DFT results

PET-OMAD-S (machine-learned potential) gives Sn2GeSe3 (space group P3m1) a bulk modulus B0 of 43 GPa. GGA-PBEsol predicts that the (10-10) surface of Zr6Ga2Al (space group P-62m) (6.5 Å film) has a computed band gap of 0.00 eV. r²SCAN gives the (001) face of Pt2Rh2Ti3 (space group C2/m) (t_film = 18.8 Å) a density of states within about 0.2 eV of the Fermi energy of 0.723 states/eV per atom. r2SCAN+D3(BJ) gives the point defect Fe_Nb in Mo2NbS8Ta (space group Pmm2) (1/4 substitution) a cell parameter a of 3.233 Å, a lattice parameter b of 12.14 Å, a lattice constant c of 5.598 Å, a mean distance between the dopant and its 6 nearest neighbours of 2.319 Å and a volumetric strain based on volume per atom of -0.741 %. r2SCAN+D3(BJ) gives the neutral point defect V_In in InTi3 (space group Fm-3m) (simulation box of 32 atoms) (remark: doubtful: the run may have ended in a false, metastable or unconverged electronic or spin state) a density of states within about 0.4 eV of the Fermi energy of 0.847 states/eV per atom, a spin polarisation near the Fermi level of -7.73 %, a total spin magnetic moment of the cell of 31.21 μB and a maximum site-projected spin moment of 1.659 μB. vdW-DF3-opt1 gives Nb3Si2 (space group P4/mbm) a density of states within about 0.4 eV of the Fermi energy of 0.599 states/eV per atom. r²SCAN predicts that the point defect Pd_Cu in copper sesquioxide (Cu2O3) (space group Fdd2) (1/12 substitution) (remark: doubtful) has a substitution energy E_sub of 0.68 eV. GGA-PBEsol gives SnTe2 (space group P-3m1) (remark: doubtful) a density of states within about 0.4 eV of the Fermi energy of 0.636 states/eV per atom. r²SCAN gives the (110) face of GaMgNbOs (space group F-43m) (t_film = 6.6 Å) a mean nearest-neighbor separation of 2.615 Å, a slab thickness d between the centres of the outermost atoms of 5.933 Å and a minimum distance between any two atoms of 2.557 Å. vdW-DF gives a neutral O vacancy in CaC4O4 (space group I41/amd) (36-atom cell, from the pure elements) (remark: doubtful: it includes the strain energy of another functional's geometry) an energy of formation of 3.98 eV. GGA-PBEsol predicts that the neutral point defect Mn_Sn in Ba3MnO9Sn2 (space group P-3m1) (supercell size: 30 atoms, reference: pure elements) has an energy of formation of 0.57 eV. GGA-PBEsol gives Ni2Si (space group Pnma) a density of states within about 0.4 eV of the Fermi energy of 0.417 states/eV per atom.